First-principles data

formula & space group & case & theory & density of states within about 0.4 eV of the Fermi energy [states/eV per atom] \\
\hline
Ni4 Sb4 Sr3 & I-42m & neutral Ni vacancy, 33-site supercell & DFT (r2SCAN) & 0.630 \\